electron-attachment-induced NiPr2 loss from gas-phase SiCl2(NiPr2) giving SiCl2⁻ by PBE0-D3(BJ)//ωB97X-D3(BJ) (remark: not checked against measurements) → thermodynamic threshold (T = 0 K) 0.95 eV
the gas-phase dissociative ionization e⁻ + RhOF → RhO⁺ + F + 2 e⁻ by PBE0-D3(BJ)//ωB97X-D3(BJ) (remark: not checked against measurements) → thermodynamic threshold (T = 0 K) 12.73 eV
the gas-phase dissociative electron attachment e⁻ + RhI2 → RhI + I⁻ by PBE0-D3(BJ)//ωB97X-D3(BJ) (remark: not checked against measurements; a ground state's spin is unsure) → thermodynamic threshold (T = 0 K) -0.86 eV
reaction In(CF3)(g) + e⁻ → In⁻(g) + CF3(g) by ωB97M-V//ωB97X-D3(BJ) (remark: not checked against measurements; an atom's spin-orbit lowering may be too small) → thermodynamic threshold (T = 0 K) 2.27 eV